Calculated properties

IrBaNaH₆ in F4̄3m, cubic by r2SCAN meta-GGA => maximum electromechanical coupling coefficient k_t² 6.9 %, d33,max 22.5 pC/N, maximum longitudinal piezoelectric stress coefficient 0.57 C m⁻², largest thin-film transverse piezoelectric coefficient e31,f 0.68 C m⁻², highest longitudinal piezoelectric g constant 221.6 mV m/N, maximum energy harvesting figure of merit e31,f²/ε 5.2 GPa